Relaxed structures from a DFT study of interstitial O near the interface of amorphous HfO2 on amorphous InGaZnO4

They can include metastable forms and reference structures, such as a clean host or a free molecule. Learned potentials proposed many of the starting structures, and made any amorphous part.

A periodic cell (Ga20Hf40In20O161Zn20, charge -1, net moment 1 μB), relaxed in HSE06:
261
Lattice="11 0 0 0 11 0 0 0 26.3517" pbc="T T T"
O 7.936 1.099 0.045
O 6.051 8.455 0.092
In 1.707 9.381 0.249
O 4.358 5.758 0.324
O 5.174 0.154 0.482
O 3.426 8.331 0.603
Ga 0.857 4.315 0.736
In 9.62 2.088 0.944
O 10.408 5.599 0.858
Zn 5.199 2.079 1.05
O 0.228 7.966 1.148
O 7.68 9.816 1.497
O 7.209 5.444 1.58
Zn 6.946 7.478 1.559
In 4.852 9.605 1.792
In 9.706 9.501 1.889
O 0.756 10.301 1.896
In 1.916 1.066 2
O 0.688 2.784 1.954
O 1.849 5.328 2.022
In 3.613 6.63 2.03
Zn 7.272 0.613 2.088
Ga 8.999 5.509 2.193
O 3.652 2.22 2.324
O 8.764 7.441 2.269
O 6.604 2.428 2.387
Ga 0.681 6.767 2.503
O 9.22 3.664 2.584
O 9.247 0.884 2.705
O 5.281 7.775 2.729
O 3.232 10.477 2.825
Zn 6.307 4.25 2.886
Zn 3.15 3.905 3.089
O 2.055 7.808 3.12
O 4.659 5.127 3.33
O 5.866 10.822 3.392
O 10.472 5.911 3.616
Ga 1.714 9.608 3.588
In 0.063 3.815 3.749
Zn 4.292 0.935 3.794
Zn 8.197 2.417 3.874
O 10.199 9.227 3.939
O 1.214 0.554 4.136
O 7.681 5.79 4.366
In 8.979 7.542 4.496
In 10.177 0.285 4.618
O 1.942 3.883 4.6
In 5.572 6.867 4.579
O 7.083 8.43 4.899
Ga 6.77 10.202 4.853
O 10.142 2.613 5.147
O 6.852 3.183 5.073
O 8.162 0.454 5.246
O 3.502 6.534 5.267
O 2.083 9.37 5.428
O 3.753 1.605 5.498
Ga 7.328 4.747 5.86
In 2.007 0.541 6.141
In 3.063 4.69 6.069
Zn 5.395 2.312 6.192
Ga 2.897 7.939 6.24
O 5.912 5.816 6.359
O 5.973 10.918 6.354
O 9.77 7.479 6.456
O 10.951 10.686 6.511
O 4.606 8.433 6.806
Zn 0.249 8.758 6.814
Ga 10.574 3.026 6.907
O 4.891 4.118 7.015
Ga 7.696 0.784 7.062
O 8.315 4.805 7.412
O 10.986 4.761 7.354
O 1.636 7.426 7.458
Ga 4.8 10.108 7.502
O 0.952 1.9 7.571
Ga 9.671 6.062 7.57
O 9.191 2.08 7.729
O 6.528 2.038 7.767
Zn 5.535 7.055 7.786
O 3.069 10.67 7.781
O 2.633 4.369 8.047
O 8.486 10.503 8.121
In 10.401 0.398 8.458
Zn 1.39 5.794 8.524
O 7.186 7.253 8.752
In 7.836 3.321 8.915
Ga 4.45 4.368 8.944
O 0.521 9.54 8.87
Zn 2.029 2.681 8.985
O 5.712 10.319 9.069
O 4.46 6.255 9.231
O 10.274 6.636 9.334
In 7.526 9.166 9.322
Ga 2.313 9.942 9.338
Zn 5.532 1.293 9.459
O 4.018 2.605 9.463
O 6.199 4.407 9.96
O 3.641 8.817 9.976
Ga 10.847 8.356 10.123
O 7.181 1.889 10.344
O 2.123 0.351 10.423
O 10.057 0.906 10.429
O 2.094 5.664 10.367
In 6.316 6.508 10.544
O 9.033 3.919 10.563
Ga 3.166 7.12 10.611
O 9.216 8.995 10.66
O 1.388 2.808 10.828
Ga 9.593 5.652 10.784
O 1.358 8.105 11.119
O 6.444 8.723 11.129
Ga 4.883 9.804 11.096
O 5.007 0.624 11.315
In 8.322 0.612 11.424
In 3.324 1.81 11.445
Zn 0.602 0.57 11.574
O 8.151 6.39 11.628
Zn 6.725 3.291 11.688
Ga 1.68 4.405 11.681
O 4.581 6.696 11.883
O 10.898 5.147 11.971
O 3.493 3.875 12.096
In 9.798 3.236 12.469
In 8.555 8.432 12.594
O 0.148 9.963 12.628
O 4.174 9.358 12.766
O 7.927 2.154 12.925
Ga 4.451 5.16 12.865
Ga 0.998 8.368 12.981
O 6.176 4.484 13.149
O 8.02 10.49 13.08
O 10.793 1.609 13.193
O 2.661 1.056 13.304
O 1.965 6.725 13.448
O 10.355 7.471 13.37
Zn 5.495 8.209 13.44
O 1.226 3.949 13.592
Zn 7.735 5.769 13.698
O 7.198 7.601 13.856
O 9.366 4.592 14.027
Zn 10.258 10.778 14.022
Hf 0.203 5.731 14.12
Zn 3.273 10.353 14.106
Hf 1.459 2.144 14.441
Hf 7.42 0.985 14.658
O 4.238 5.514 14.685
O 1.829 8.883 14.733
O 5.667 2.272 15.108
Hf 2.97 7.152 15.234
O 4.706 8.202 15.305
Hf 5.647 4.252 15.404
O 8.961 10.916 15.442
O 0.679 0.347 15.519
O 8.457 2.38 15.733
O 7.32 5.212 15.685
O 6.08 10.845 15.735
O 2.9 2.632 15.845
O 1.646 5.677 15.823
O 0.132 2.821 15.929
O 10.198 6.035 15.914
O 3.35 10.746 16.03
Hf 9.176 4.295 16.193
Hf 4.521 1.266 16.533
Hf 10.029 1.199 16.588
Hf 5.828 9.038 16.747
Hf 1.327 9.759 16.698
O 7.517 8.075 16.924
O 2.406 7.878 17.117
O 10.811 8.287 17.12
O 5.372 4.31 17.34
Hf 0.6 6.434 17.427
Hf 1.767 3.373 17.459
O 10.883 4.357 17.649
O 10.493 10.628 17.816
O 5.098 7.428 17.906
O 5.86 1.496 18.043
O 8.304 4.636 17.963
Hf 6.754 6.125 18.14
Hf 9.048 8.785 18.119
O 9.334 1.993 18.305
O 3.475 2.297 18.258
O 2.274 10.29 18.338
O 2.106 5.166 18.537
O 5.11 9.947 18.494
O 1.035 2.001 18.638
O 7.971 10.426 18.564
Hf 3.554 8.527 18.998
Hf 5.226 3.235 19.148
O 8.137 7.208 19.183
Hf 9.84 3.78 19.295
O 10.6 6.161 19.306
Hf 9.686 0.421 19.642
Hf 6.324 0.274 19.732
Hf 2.561 0.867 19.674
O 5.846 5.319 19.69
O 1.678 7.797 19.674
O 9.989 8.998 19.953
O 6.845 2.536 20.179
O 4.566 1.297 20.363
Hf 1.387 5.787 20.352
O 8.645 4.786 20.516
O 0.542 0.188 20.602
O 4.271 7.624 20.641
O 3.008 9.951 20.601
O 9.736 2.203 20.735
O 0.425 4.06 20.72
O 4.175 3.854 20.776
O 8.116 0.194 20.92
Hf 9.267 6.692 20.885
Hf 0.808 9.144 21.016
O 2.281 2.022 21.379
O 6.002 9.94 21.426
Hf 4.681 5.75 21.572
Hf 7.543 3.582 21.742
O 0.166 7.049 21.724
O 7.939 7.843 21.847
Hf 0.392 2.26 21.877
O 2.554 5.959 21.957
Hf 4.195 9.265 22.237
Hf 4.14 2.356 22.306
O 6.519 5.245 22.266
Hf 7.916 9.788 22.373
O 2.082 8.72 22.586
O 10.087 9.569 22.555
O 4.064 0.27 22.836
O 8.959 5.623 22.826
O 6.186 2.461 22.895
O 5.09 7.429 23.061
O 8.78 2.873 23.189
O 4.156 4.307 23.184
Hf 1.536 6.989 23.42
O 0.613 0.831 23.451
O 0.436 3.41 23.525
Hf 7.284 6.745 23.548
O 8.534 0.126 24.002
O 7.267 8.789 24.097
O 3.259 2.146 24.289
Hf 9.708 4.431 24.317
Hf 10.42 10.411 24.361
Hf 7.389 1.981 24.533
O 3.99 9.318 24.467
O 6.144 0.336 24.589
O 0.114 6.038 24.569
O 2.963 6.379 24.646
O 5.922 5.906 24.848
Hf 4.147 0.281 24.874
O 0.638 8.648 24.895
Hf 1.202 2.062 25.01
Hf 3.955 4.367 25.143
O 8.539 6.404 25.209
Hf 4.597 7.462 25.246
O 8.175 3.67 25.454
O 5.494 3.133 25.785
Hf 7.313 10.044 25.781
O 10.827 0.767 25.916
O 10.701 3.316 25.919
Hf 10.192 7.276 25.862
O 9.327 9.248 25.88
O 2.222 3.712 25.993
O 2.403 0.422 26.136
Zn 6.777 4.786 26.192

A periodic cell (Ga20Hf40In20O161Zn20, charge -1, net moment 1 μB), relaxed in HSE06:
261
Lattice="11 0 0 0 11 0 0 0 26.3517" pbc="T T T"
O 7.886 1.074 0.058
O 6.05 8.4 0.122
In 1.716 9.318 0.228
O 4.37 5.707 0.398
O 5.179 0.098 0.456
O 3.434 8.277 0.627
Ga 0.836 4.327 0.704
In 9.568 2.128 0.922
O 10.388 5.598 0.941
Zn 5.236 2.031 1.021
O 0.24 7.969 1.113
O 7.647 9.788 1.511
Zn 6.991 7.526 1.638
O 7.147 5.446 1.732
In 4.819 9.579 1.781
In 1.89 1.021 1.945
O 0.734 2.802 1.948
In 9.705 9.556 1.872
O 0.759 10.28 1.852
O 1.87 5.318 1.958
Zn 7.282 0.611 2.068
In 3.635 6.578 2.138
O 3.654 2.129 2.224
O 8.825 7.473 2.285
O 6.603 2.429 2.393
Ga 8.926 5.51 2.448
Ga 0.677 6.735 2.425
O 9.284 0.804 2.627
O 9.23 3.622 2.623
O 5.293 7.773 2.783
O 3.206 10.419 2.836
Zn 2.975 3.78 2.882
Zn 6.146 4.226 2.973
O 2.033 7.79 3.089
O 5.854 10.837 3.371
O 4.446 4.949 3.482
O 10.582 5.92 3.648
Ga 1.628 9.57 3.574
Zn 4.243 0.905 3.75
In 0.093 3.829 3.75
Zn 8.133 2.492 3.891
O 10.347 9.284 3.928
O 1.233 0.596 4.097
O 8.077 5.782 4.325
In 9.146 7.61 4.519
In 10.213 0.38 4.583
O 1.974 3.84 4.565
In 5.551 7.433 4.779
Ga 6.866 10.389 4.807
O 7.288 8.641 4.857
O 6.759 3.353 5.027
O 8.195 0.676 5.204
O 10.188 2.653 5.173
O 3.524 6.741 5.177
O 2.021 9.402 5.436
O 3.792 1.557 5.472
In 3.439 4.757 5.631
Ga 7.373 4.912 5.78
In 2.013 0.59 6.103
Zn 5.395 2.321 6.2
O 6.041 6.075 6.156
O 6.053 0.01 6.338
Ga 2.897 8.028 6.266
O 9.86 7.533 6.5
O 10.944 10.771 6.499
O 4.697 8.512 6.686
Zn 0.288 8.847 6.827
Ga 10.64 3.074 6.913
Ga 7.761 0.884 7.074
O 4.811 4.052 7.066
O 8.321 4.874 7.384
O 0.017 4.793 7.453
Ga 4.855 10.184 7.452
O 0.993 1.927 7.58
Ga 9.691 6.109 7.605
O 1.726 7.531 7.551
O 9.236 2.151 7.747
O 2.766 4.341 7.721
Zn 5.589 7.026 7.739
O 3.1 10.665 7.732
O 6.566 2.116 7.763
O 8.518 10.564 8.104
Zn 1.544 5.767 8.334
In 10.435 0.458 8.47
O 7.196 7.308 8.754
Zn 2.118 2.726 8.917
In 7.871 3.393 8.906
Ga 4.527 4.394 8.943
O 0.534 9.59 8.871
O 5.736 10.366 9.029
O 4.473 6.277 9.15
In 7.548 9.222 9.307
Ga 2.345 9.964 9.301
O 10.225 6.697 9.356
Zn 5.564 1.33 9.462
O 4.041 2.663 9.484
O 6.235 4.468 9.945
O 3.655 8.833 9.96
Ga 10.857 8.377 10.105
O 2.142 5.61 10.209
O 7.205 1.935 10.338
O 2.151 0.348 10.418
O 10.074 0.945 10.442
In 6.323 6.575 10.541
Ga 3.146 7.12 10.538
O 9.024 3.957 10.6
O 9.233 9.052 10.659
O 1.417 2.829 10.753
Ga 9.603 5.69 10.798
O 1.366 8.056 11.101
O 6.452 8.767 11.113
Ga 4.876 9.817 11.103
O 5.005 0.639 11.288
In 8.333 0.641 11.425
In 3.324 1.833 11.439
Zn 0.622 0.55 11.562
Ga 1.683 4.425 11.606
O 8.156 6.428 11.637
Zn 6.785 3.338 11.688
O 4.553 6.7 11.815
O 10.942 5.181 11.944
O 3.466 3.909 12.097
In 9.839 3.241 12.471
In 8.577 8.454 12.589
O 0.177 9.95 12.624
Ga 4.446 5.194 12.844
O 4.192 9.376 12.783
O 7.951 2.17 12.932
Ga 1.015 8.348 12.97
O 6.171 4.511 13.126
O 8.028 10.507 13.076
O 10.817 1.594 13.178
O 2.673 1.065 13.297
O 1.982 6.72 13.447
O 10.367 7.469 13.367
Zn 5.527 8.279 13.494
O 1.199 3.933 13.569
Zn 7.738 5.787 13.691
O 7.214 7.628 13.856
O 9.378 4.604 14.009
Zn 10.287 10.778 14.021
Hf 0.219 5.724 14.119
Zn 3.263 10.36 14.118
Hf 1.468 2.149 14.441
Hf 7.436 0.987 14.661
O 4.247 5.534 14.669
O 1.834 8.877 14.739
O 5.678 2.276 15.096
Hf 2.974 7.152 15.245
O 4.706 8.213 15.33
Hf 5.641 4.255 15.395
O 8.983 10.924 15.437
O 0.687 0.341 15.528
O 8.469 2.379 15.744
O 7.322 5.2 15.658
O 6.093 10.843 15.739
O 2.907 2.648 15.84
O 1.649 5.672 15.826
O 0.141 2.818 15.926
O 10.205 6.028 15.912
O 3.356 10.755 16.037
Hf 9.169 4.3 16.19
Hf 4.523 1.276 16.525
Hf 10.041 1.2 16.606
Hf 1.31 9.742 16.707
Hf 5.826 9.047 16.778
O 7.507 8.069 16.939
O 2.396 7.865 17.127
O 10.803 8.272 17.136
O 5.37 4.296 17.332
Hf 0.595 6.418 17.44
Hf 1.758 3.363 17.461
O 10.867 4.343 17.653
O 10.471 10.613 17.827
O 5.085 7.418 17.919
O 5.839 1.477 18.047
O 8.291 4.641 17.959
Hf 9.038 8.769 18.138
Hf 6.732 6.119 18.167
O 9.324 1.986 18.323
O 3.461 2.293 18.259
O 2.263 10.265 18.34
O 2.088 5.156 18.548
O 5.094 9.926 18.524
O 1.024 1.961 18.605
O 7.951 10.409 18.579
Hf 3.53 8.505 19.012
Hf 5.204 3.219 19.151
O 8.113 7.198 19.204
Hf 9.814 3.786 19.306
O 10.575 6.136 19.32
Hf 9.652 0.414 19.655
Hf 2.541 0.845 19.67
O 5.822 5.295 19.7
O 1.652 7.775 19.684
Hf 6.297 0.254 19.755
O 9.973 8.966 19.97
O 6.821 2.504 20.173
O 4.538 1.273 20.365
Hf 1.365 5.773 20.373
O 8.617 4.776 20.54
O 0.51 0.176 20.603
O 2.975 9.926 20.611
O 0.413 4.031 20.708
O 4.243 7.597 20.658
O 9.687 2.203 20.766
O 4.155 3.83 20.787
O 8.091 0.174 20.938
Hf 9.245 6.685 20.911
Hf 0.784 9.127 21.04
O 2.255 2.002 21.367
O 5.976 9.919 21.443
Hf 4.652 5.72 21.598
Hf 7.513 3.54 21.745
O 0.148 7.026 21.745
Hf 0.369 2.233 21.876
O 7.908 7.828 21.867
O 2.526 5.933 21.984
Hf 4.171 9.224 22.248
Hf 4.107 2.329 22.312
O 6.498 5.208 22.278
Hf 7.89 9.777 22.404
O 2.065 8.683 22.601
O 10.066 9.554 22.563
O 4.024 0.227 22.832
O 6.137 2.429 22.876
O 8.942 5.633 22.855
O 5.081 7.381 23.078
O 4.132 4.285 23.205
O 8.68 2.887 23.262
O 0.588 0.81 23.448
O 0.379 3.386 23.518
Hf 1.507 6.964 23.461
Hf 7.244 6.718 23.555
O 8.504 0.08 24.03
O 7.235 8.75 24.119
O 3.232 2.108 24.277
Hf 9.661 4.413 24.349
Hf 10.389 10.396 24.379
O 3.977 9.272 24.481
O 6.117 0.308 24.569
Hf 7.269 2.019 24.6
O 0.076 6.011 24.614
O 2.948 6.354 24.685
Hf 4.119 0.246 24.861
O 5.888 5.841 24.876
O 0.603 8.61 24.888
Hf 1.181 2.051 25
Hf 3.986 4.343 25.169
O 8.479 6.334 25.258
Hf 4.583 7.426 25.294
O 8.181 3.639 25.577
O 5.524 3.038 25.72
Hf 7.278 10.024 25.786
O 10.794 0.78 25.914
O 10.697 3.321 25.917
Hf 10.141 7.24 25.911
O 9.301 9.227 25.903
O 2.223 3.695 25.976
O 2.378 0.371 26.108
Zn 6.885 4.906 26.268

A periodic cell (Ga20Hf40In20O161Zn20, charge -2), relaxed in HSE06:
261
Lattice="11 0 0 0 11 0 0 0 26.3517" pbc="T T T"
O 7.925 1.083 0.037
O 6.075 8.437 0.088
In 1.72 9.377 0.235
O 4.401 5.747 0.308
O 5.156 0.172 0.454
O 3.455 8.341 0.573
Ga 0.887 4.329 0.727
In 9.596 2.143 0.931
O 10.434 5.601 0.922
Zn 5.224 2.089 1.047
O 0.301 7.975 1.126
O 7.663 9.807 1.5
O 7.224 5.527 1.689
Zn 7.024 7.614 1.668
In 4.827 9.655 1.774
In 9.728 9.563 1.9
O 0.786 10.315 1.878
In 1.932 1.076 2.014
O 0.739 2.805 1.95
O 1.923 5.33 1.978
In 3.657 6.64 2.002
Zn 7.302 0.642 2.065
O 3.683 2.233 2.316
O 6.663 2.485 2.321
O 8.878 7.495 2.273
Ga 8.987 5.521 2.44
Ga 0.743 6.761 2.464
O 9.298 0.811 2.632
O 9.271 3.625 2.596
O 5.269 7.851 2.725
Zn 6.252 4.278 2.909
O 3.225 10.484 2.86
Zn 3.159 3.935 3.058
O 2.109 7.822 3.095
O 4.631 5.191 3.342
O 5.864 10.912 3.35
O 10.634 5.912 3.638
Ga 1.668 9.595 3.599
Zn 4.273 0.96 3.817
In 0.13 3.825 3.761
Zn 8.186 2.504 3.894
O 10.324 9.268 3.948
O 1.236 0.587 4.141
O 8.141 5.684 4.293
In 9.057 7.6 4.527
In 10.2 0.35 4.605
O 2.011 3.844 4.614
In 5.389 7.189 4.649
O 7.18 8.554 4.681
Ga 6.827 10.302 4.773
O 6.775 3.323 4.981
O 10.173 2.635 5.149
O 8.173 0.591 5.197
O 3.44 6.538 5.338
O 2.027 9.357 5.45
O 3.788 1.567 5.548
Ga 7.33 4.875 5.774
In 3.197 4.619 6.065
O 6.279 6.274 6.143
In 2.004 0.556 6.153
Zn 5.385 2.433 6.228
Ga 2.839 7.944 6.306
O 6.047 10.863 6.339
O 9.773 7.533 6.508
O 10.934 10.738 6.512
O 4.608 8.436 6.722
Zn 0.235 8.814 6.843
Ga 10.572 3.058 6.915
Ga 7.698 0.783 7.048
O 4.969 4.16 7.047
O 8.271 4.813 7.389
O 10.94 4.792 7.389
Ga 4.813 10.105 7.455
O 0.946 1.923 7.587
Ga 9.605 6.085 7.583
O 1.63 7.505 7.586
O 9.188 2.104 7.727
Zn 5.555 6.973 7.727
O 6.53 2.016 7.755
O 3.071 10.636 7.768
O 2.613 4.372 8.035
O 8.495 10.512 8.115
In 10.394 0.445 8.47
Zn 1.375 5.784 8.494
O 7.186 7.253 8.77
In 7.805 3.34 8.882
Ga 4.465 4.334 8.861
O 0.492 9.592 8.884
Zn 2.03 2.713 8.989
O 5.696 10.308 9.042
O 4.463 6.25 9.191
O 10.224 6.66 9.348
In 7.51 9.173 9.303
Ga 2.305 9.93 9.333
Zn 5.525 1.281 9.445
O 4.013 2.592 9.478
O 6.19 4.403 9.969
O 3.634 8.807 9.976
Ga 10.819 8.371 10.108
O 7.177 1.885 10.324
O 2.137 0.331 10.436
O 2.074 5.659 10.363
O 10.049 0.941 10.45
In 6.304 6.503 10.527
O 8.993 3.928 10.567
Ga 3.178 7.091 10.55
O 9.196 9.035 10.664
O 1.379 2.798 10.838
Ga 9.574 5.657 10.786
O 1.329 8.109 11.098
O 6.439 8.735 11.135
Ga 4.867 9.794 11.097
O 5.015 0.609 11.315
In 8.301 0.604 11.412
In 3.332 1.804 11.437
Zn 0.604 0.576 11.568
O 8.134 6.395 11.639
Zn 6.737 3.304 11.663
Ga 1.674 4.403 11.678
O 4.575 6.685 11.86
O 10.881 5.137 11.969
O 3.477 3.865 12.116
In 9.786 3.228 12.452
In 8.524 8.432 12.58
O 0.166 9.978 12.64
Ga 4.45 5.155 12.849
O 4.156 9.349 12.77
O 7.914 2.151 12.921
Ga 0.985 8.364 12.957
O 8.032 10.496 13.088
O 10.784 1.614 13.204
O 6.173 4.481 13.151
O 2.662 1.062 13.306
O 1.945 6.728 13.445
O 10.337 7.474 13.358
Zn 5.481 8.204 13.438
O 1.214 3.956 13.596
Zn 7.726 5.77 13.693
O 7.183 7.603 13.865
O 9.352 4.587 14.027
Zn 10.236 10.779 14.013
Hf 0.185 5.733 14.113
Zn 3.252 10.35 14.102
Hf 1.449 2.148 14.433
Hf 7.418 0.989 14.656
O 4.23 5.518 14.672
O 1.816 8.879 14.738
O 5.665 2.273 15.1
Hf 2.955 7.149 15.227
O 4.691 8.198 15.306
Hf 5.638 4.254 15.393
O 0.674 0.348 15.529
O 8.959 10.921 15.45
O 8.453 2.38 15.742
O 7.309 5.215 15.695
O 6.075 10.842 15.727
O 2.893 2.635 15.84
O 1.635 5.674 15.823
O 0.128 2.822 15.93
O 10.189 6.035 15.914
O 3.348 10.743 16.027
Hf 9.169 4.295 16.194
Hf 4.512 1.269 16.521
Hf 10.03 1.2 16.597
Hf 5.815 9.038 16.743
Hf 1.315 9.751 16.692
O 7.509 8.085 16.924
O 2.397 7.868 17.117
O 10.803 8.281 17.126
O 5.354 4.292 17.328
Hf 0.596 6.428 17.433
Hf 1.757 3.369 17.453
O 10.871 4.353 17.648
O 10.475 10.622 17.824
O 5.091 7.418 17.9
O 5.844 1.482 18.033
O 8.297 4.631 17.968
Hf 6.747 6.119 18.136
Hf 9.04 8.782 18.124
O 9.332 1.994 18.32
O 3.462 2.291 18.251
O 2.265 10.276 18.33
O 2.096 5.161 18.537
O 5.101 9.931 18.496
O 1.024 1.982 18.617
O 7.963 10.425 18.577
Hf 3.541 8.514 18.995
Hf 5.213 3.223 19.139
O 8.131 7.197 19.177
Hf 9.831 3.79 19.305
O 10.59 6.141 19.312
Hf 9.667 0.424 19.649
Hf 6.312 0.262 19.738
Hf 2.55 0.854 19.66
O 5.838 5.303 19.678
O 1.664 7.784 19.671
O 9.98 8.973 19.956
O 6.833 2.507 20.162
O 4.55 1.284 20.349
Hf 1.385 5.782 20.363
O 8.637 4.778 20.538
O 0.523 0.184 20.596
O 4.259 7.608 20.635
O 2.994 9.939 20.595
O 0.429 4.043 20.707
O 9.7 2.213 20.77
O 4.162 3.846 20.766
O 8.107 0.19 20.931
Hf 9.265 6.689 20.891
Hf 0.794 9.135 21.029
O 2.269 2.012 21.356
O 5.998 9.929 21.422
Hf 4.678 5.734 21.574
Hf 7.533 3.535 21.739
O 0.166 7.037 21.728
O 7.932 7.84 21.837
Hf 0.388 2.244 21.875
O 2.548 5.952 21.967
O 6.527 5.219 22.249
Hf 4.192 9.251 22.23
Hf 4.123 2.343 22.294
Hf 7.922 9.788 22.39
O 10.098 9.559 22.544
O 2.079 8.705 22.586
O 4.057 0.253 22.812
O 8.978 5.647 22.847
O 6.149 2.44 22.865
O 5.109 7.406 23.048
O 4.158 4.305 23.18
O 8.684 2.903 23.276
O 0.608 0.823 23.441
Hf 1.526 6.986 23.449
O 0.394 3.398 23.512
Hf 7.289 6.729 23.525
O 8.535 0.062 24.017
O 7.273 8.751 24.098
O 3.237 2.123 24.246
Hf 9.694 4.424 24.353
O 4.009 9.308 24.443
Hf 10.417 10.401 24.372
O 6.147 0.313 24.568
Hf 7.254 2.059 24.626
O 0.105 6.029 24.604
O 2.981 6.391 24.645
O 5.935 5.862 24.83
Hf 4.145 0.279 24.853
O 0.632 8.626 24.89
Hf 1.205 2.057 25.005
Hf 4.016 4.36 25.143
O 8.521 6.352 25.246
Hf 4.627 7.463 25.24
O 8.203 3.667 25.585
O 5.52 3.017 25.68
Hf 7.329 10.033 25.768
O 10.817 0.777 25.903
O 10.732 3.328 25.917
Hf 10.189 7.247 25.928
O 9.337 9.23 25.908
O 2.256 3.714 25.965
O 2.403 0.415 26.108
Zn 6.997 5.037 26.23
